First-principles data

- KEuSiS4 (space group P21): r2SCAN+D3 heat of formation -1.51 eV per atom
- L12 NbRh3: r2SCAN+rVV10 heat of formation -0.58 eV per atom
- C15 ZrCr2 (space group Fd-3m): r2SCAN+D4 spin magnetic moment μ_S on the chromium atom 2.46 Bohr magnetons
- tetragonal ZrAl3: HSEsol a-axis length 3.980 Å, length of lattice vector c 17.122 Å [observed: a = 4.01, c = 17.3 Å (D0_23)]